First-principles data

Crystal	Symmetry	Method	Remark	Result
YbAl$_2$S$_4$	Cccm, #66	r2SCAN with spin–orbit coupling	-	spin splitting ΔE$_{VB}$ 0.00 meV; VB spin-splitting coefficient α 0.00 eV Å; CB spin splitting 0.00 meV; spin-splitting coefficient α for conduction electrons 0.00 eV Å
NaLaCoWO$_6$	P2$_1$, #4	r2SCAN+U	-	single-crystal elastic constant C44 65.4 GPa; single-crystal elastic constant C55 63.2 GPa; single-crystal elastic constant C66 62.7 GPa; single-crystal elastic constant C15 4.3 GPa; single-crystal elastic constant C25 -1.2 GPa; single-crystal elastic constant C35 5.1 GPa
K$_2$AgNpO$_6$	I4/mmm, #139	HSE06 hybrid DFT	Its Ag is formally divalent, but has no moment here. Opposed spins weren't tried, and may lie lower and have a far wider gap, so this state and its values may be false	computed electronic band gap 2.04 eV
ScCoSb	F-43m, #216	r2SCAN meta-GGA	-	computed electronic band gap 0.00 eV